Simulation summary

Si(100)-(2×1), with one H on each dimer atom, then modified (added HCl: 1.7 per nm²), recoil ejection of SiH2 from the surface, kick along the outward normal to the group SiH2 as a whole, which has 2 Si-Si bonds to the surface and whose Si lies 1.82 Å below the highest atom, 1.18 nm² cell at 0 K
functional: DFT (r2SCAN)
remark: Bader's method divides the host's own bonds unreliably
Bader charge on the kicked Si atom before the kick: 1.24 e
avg. Bader charge (bonded Si neighbors, pre-kick): -0.01 e